Simulation summary

- Ag4 Ga1 In1 [Cmcm], -0.5% (100) biaxial strain: PET-OMAD-S (machine-learned potential) energy relative to the unstrained cell 0.399 meV/atom, mean in-plane stress, positive in tension -0.743 GPa
- C2 Ge1 Sc3 [P6$_{3}$/mmc], (11$\bar{2}$0) plane strained biaxially by -2.25%, remaining dimensions unchanged: MACE-MPA-0 (machine-learned potential) energy relative to the unstrained cell 13.94 meV/atom, mean in-plane stress, positive in tension -6.822 GPa
- F8 Mg1 O2 V2 [C2/m], +2% (001) biaxial strain: r2SCAN+D3(BJ) energy relative to the unstrained cell 2.119 meV/atom, mean in-plane stress, positive in tension 1.588 GPa
- Mo1 W5 [C2/m], +2.4% (100) biaxial strain: PET-OMat-S (machine-learned potential) energy relative to the unstrained cell 28.89 meV/atom, mean in-plane stress, positive in tension 11.57 GPa
- Ag1 Cu1 Ge1 Hg1 S4 [I$\bar{4}$], -2% [100] uniaxial strain: PBEsol energy relative to the unstrained cell 1.020 meV/atom, uniaxial stress, positive in tension -0.751 GPa
- dibismuth tetroxide (BiO$_{2}$) [C2/c], -3% (100) biaxial strain: PBEsol (remark: doubtful: two programs disagree under PBEsol) energy relative to the unstrained cell 14.74 meV/atom
- Ge1 Pd1 Pt1 [P6$_{3}$mc], +1.2% (0001) biaxial strain: MACE-MPA-0 (machine-learned potential) energy relative to the unstrained cell 2.466 meV/atom, mean in-plane stress, positive in tension 2.035 GPa
- Al4 Ga1 N2 P3 [I$\bar{4}$m2], +0.5% [001] uniaxial strain: PBEsol energy relative to the unstrained cell 0.077 meV/atom, uniaxial stress, positive in tension 0.326 GPa